DFT results

MoTi3B4 [#6] by r2SCAN => magnetic moment per atom 0.00 Bohr magnetons per atom
MoTa8Zr7C16 [#2] by r2SCAN => ΔEf -0.81 eV/atom
Bi3SbTe6 [#11] by r2SCAN => ΔEf -0.20 eV/atom
RuBiTe [#14] by r²SCAN+rVV10 => ΔEf -0.23 eV/atom
ReLi2Br6 [#148] by r²SCAN+rVV10 => cell volume per atom 25.3 A^3/atom
MnP-type palladium monogermanide [#62], single molybdenum impurity atom by r2SCAN => Mo solution energy E_sol 0.33 eV, E_sol(Mo) at the solubility limit 0.65 eV, volume change per Mo solute atom 0.2 Å^3
PtZn15O16 [#8] by PBEsol => magnetic moment per atom 0.00 Bohr magnetons per atom
BiGaTeO6 [P312], (2-1-12) surface by r²SCAN+rVV10 => surface formation energy 1.18 J/m^2
tetragonal barium peroxide by HSE06 => calculated direct band gap 3.72 eV, mass density 5.66 g/cm3, energy relative to competing phases -205 meV/atom [lab value: density 5.43 g/cm³ (tetragonal)]
YCoSi [P4/nmm], (001) surface by r2SCAN => surface formation energy 0.75 J/m^2
ZnAlSbTe [R3m], neutral Te vacancy, Te-rich by r²SCAN+rVV10 => formation energy 3.13 eV
rhombohedral zinc germanate by r2SCAN => calculated VBM–CBM gap 2.73 eV [lab value: band gap 4.68 eV]
Cu2CdSiTe2S2 [Fmm2] by derived from HSE06, and from the study of doping limits (r²SCAN+rVV10, against HSE06's band edges) => energy span from the hole-doping limit to the electron-doping limit 0.75 eV
rhombohedral BaTiO3 [R3m] by HSE06 (on a learned potential's structures, which DFT didn't relax again where its forces were small, with any size correction from that potential's own relaxations, and in HSE06's lattice) (remark: here with no correction for the supercell's size) => activation energy for oxygen migration by the vacancy mechanism along the most favourable path, calculated with HSE06 0.40 eV
Al2Sc [#65] by r2SCAN => minimum swap energy ΔE_swap over pairs of unlike atoms 1.61 eV
CsCl-type CoHf (210) surface by r2SCAN => surface formation energy 2.52 J/m^2